First-principles data

r2SCAN + dilute-defect thermodynamics gives off-center Si on Zr's site in zirconium monosilicide (ZrSi) (space group Cmcm) (remark: not checked against measurements) an effective formation energy at low temperature (stoichiometric crystal) of 3.24 eV.
RPBE + dilute-defect thermodynamics gives an aluminum-on-scandium antisite defect (Al(Sc)) in intermetallic ScAl (space group Pm-3m) (remark: not checked against measurements) an effective formation energy at low temperature (stoichiometric crystal) of 1.12 eV.
RPBE + dilute-defect thermodynamics gives a nickel vacancy (V(Ni)) in nickel monoaluminide (NiAl) (space group Pm-3m) (remark: not checked against measurements) an effective formation energy at low temperature (stoichiometric crystal) of 0.60 eV.
PBEsol + dilute-defect thermodynamics predicts that a silicon vacancy (V(Si)) in moly disilicide (MoSi2) (space group I4/mmm) (remark: not checked against measurements; may not be converged with the cell's size) has an effective formation energy at low temperature (stoichiometric crystal) of 2.43 eV.
PBEsol + dilute-defect thermodynamics gives an aluminum vacancy (V(Al)) in intermetallic Ni2Al3 (space group P-3m1) (the 2d Al site) (remark: not checked against measurements) an effective formation energy at low temperature (stoichiometric crystal) of 2.91 eV.
r2SCAN + dilute-defect thermodynamics gives an aluminum vacancy (V(Al)) in intermetallic Al2Ti (space group Cmmm) (the 2d Al site, with the a axis shorter than b) (remark: not checked against measurements) an effective formation energy at low temperature (stoichiometric crystal) of 1.79 eV.
r2SCAN + dilute-defect thermodynamics predicts that a zirconium-on-aluminum antisite defect (Zr(Al)) in intermetallic ZrAl (space group Cmcm) (remark: not checked against measurements) has an effective formation energy at low temperature (stoichiometric crystal) of 1.34 eV.
r2SCAN + dilute-defect thermodynamics predicts that Ti on Al's site in Al3Ti (space group I4/mmm) (the 2b Al site, D022 structure) (remark: not checked against measurements) has an effective formation energy at low temperature (stoichiometric crystal) of 1.32 eV.
RPBE + dilute-defect thermodynamics gives an aluminum vacancy (V(Al)) in intermetallic PtAl (space group P213) (remark: not checked against measurements) an effective formation energy at low temperature (stoichiometric crystal) of 1.49 eV.
RPBE + dilute-defect thermodynamics predicts that a calcium-on-aluminum antisite defect (Ca(Al)) in intermetallic Al4Ca (space group I4/mmm) (the 4d Al site) (remark: not checked against measurements) has an effective formation energy at low temperature (stoichiometric crystal) of 2.52 eV.
RPBE + dilute-defect thermodynamics gives a silicon vacancy (V(Si)) in palladium monosilicide (PdSi) (space group Pnma) (remark: not checked against measurements) an effective formation energy at low temperature (stoichiometric crystal) of 0.75 eV.
RPBE + dilute-defect thermodynamics predicts that Al vacancy in Al8Mo3 (space group C2/m) (the 4i Al site whose nearest neighbor is Al at 2.68 Å, cell with β = 101°) (remark: not checked against measurements) has an effective formation energy at low temperature (stoichiometric crystal) of 2.10 eV.
RPBE + dilute-defect thermodynamics gives a ruthenium vacancy (V(Ru)) in ruthenium monosilicide (RuSi) (space group Pm-3m) (remark: not checked against measurements) an effective formation energy at low temperature (stoichiometric crystal) of 0.62 eV.
PBEsol + dilute-defect thermodynamics predicts that a silicon-on-titanium antisite defect (Si(Ti)) in titanium disilicide (TiSi2) (space group Cmcm) (remark: not checked against measurements) has an effective formation energy at low temperature (stoichiometric crystal) of 2.60 eV.
RPBE + dilute-defect thermodynamics predicts that W on Si's site in W5Si3 (space group I4/mcm) (the 8h Si site) (remark: not checked against measurements) has an effective formation energy at low temperature (stoichiometric crystal) of 0.38 eV.
PBEsol + dilute-defect thermodynamics gives Si vacancy in Mo3Si (space group Pm-3n) (remark: not checked against measurements) an effective formation energy at low temperature (stoichiometric crystal) of 3.02 eV.
r2SCAN + dilute-defect thermodynamics predicts that a calcium-on-silicon antisite defect (Ca(Si)) in calcium monosilicide (CaSi) (space group Cmcm) (remark: not checked against measurements) has an effective formation energy at low temperature (stoichiometric crystal) of 3.56 eV.
r2SCAN + dilute-defect thermodynamics predicts that an aluminum-on-vanadium antisite defect (Al(V)) in vanadium trialuminide (Al3V) (space group I4/mmm) (D022 structure) (remark: not checked against measurements) has an effective formation energy at low temperature (stoichiometric crystal) of 1.98 eV.
PBEsol + dilute-defect thermodynamics predicts that an osmium vacancy (V(Os)) in intermetallic OsAl (space group Pm-3m) (remark: not checked against measurements) has an effective formation energy at low temperature (stoichiometric crystal) of 1.52 eV.
r2SCAN + dilute-defect thermodynamics gives a ruthenium-on-aluminum antisite defect (Ru(Al)) in intermetallic Ru2Al3 (space group I4/mmm) (the 4e Al site) (remark: not checked against measurements; it's magnetic in only some functionals) an effective formation energy at low temperature (stoichiometric crystal) of 2.01 eV.
RPBE + dilute-defect thermodynamics gives off-center Si on Ca's site in CaSi2 (space group R-3m) (remark: not checked against measurements) an effective formation energy at low temperature (stoichiometric crystal) of 1.61 eV.
r2SCAN + dilute-defect thermodynamics gives Pd vacancy in Pd2Al3 (space group P-3m1) (remark: not checked against measurements) an effective formation energy at low temperature (stoichiometric crystal) of 1.03 eV.
RPBE + dilute-defect thermodynamics predicts that interstitial Al in Al3Y (space group P63/mmc) (remark: not checked against measurements) has an effective formation energy at low temperature (stoichiometric crystal) of 3.06 eV.
RPBE + dilute-defect thermodynamics predicts that interstitial Al in Al2La (space group Fd-3m) (remark: not checked against measurements) has an effective formation energy at low temperature (stoichiometric crystal) of 3.01 eV.